crystal & symmetry & system & theory & remark & result \\
\hline
O2SW & Cmmm, #65 & - & vdW-DF2 & doubtful: it includes the strain energy of another functional's geometry & energy of formation -1.5 eV per atom \\
(101)-oriented GaSn2Zr5 surface & I4/mcm, #140 & 12.2-Å-thick slab & BEEF-vdW & doubtful: it includes the strain energy of another functional's geometry & surface energy 1.6 J/m² \\